CsCuBr2 (#129) by r²SCAN+rVV10 => ρ 4.83 g/cm³, energy relative to the most stable decomposition products 49 meV atom⁻¹, atomisation energy per atom 3.14 eV/atom